| crystal | symmetry | system | theory | result |
|---|---|---|---|---|
| SnW₂MoS₈ | P3m1, no. 156 | uniaxially strained by -2% along [112̄0] | rev-vdW-DF2 | theoretical VBM–CBM gap 0.00 eV |
| CoFe | Imma, no. 74 | - | MACE-MPA-0 (machine-learned potential) | energy relative to the R3̄m ordering -1.558 meV per atom |